First-principles data

DFT-LDA predicts that Co3Al8 [C2/m] has an a of 8.320 Å, a lattice parameter b of 3.624 Å, a c-axis lattice parameter of 9.672 Å, a mass density of 4.623 g/cm^3, a mean nearest-neighbor separation of 2.538 Å and a β (conventional cell) of 104.7 °.
PBE+D3(BJ) predicts that SnPtS2Se2 [C2/m] has an a of 12.21 Å, a lattice parameter b of 3.731 Å, a c-axis lattice parameter of 6.416 Å, a mass density of 7.009 g/cm^3, a mean nearest-neighbor separation of 2.472 Å and a β (conventional cell) of 119.7 °.
rev-vdW-DF2 predicts that molybdenum-site bismuth in trigonal ordered W0.5Mo0.5Te2 [P-3m1] (doped with 25% bismuth) has an a of 3.556 Å, a c-axis lattice parameter of 28.74 Å, an average bond length at the dopant site (6 nearest neighbors) of 3.171 Å and a ΔV/V (per-atom volumes) of 3.225 %.
DFT (PBEsol) gives scandium-site tin in trigonal ordered In0.5Sc0.5N [P3m1] (doped at 1 in 9, biaxially strained by -1% in the (0001) plane) an a of 3.500 Å, a c-axis lattice parameter of 5.577 Å, an average bond length at the dopant site (4 nearest neighbors) of 2.092 Å and a ΔV/V (per-atom volumes) of 0.839 %.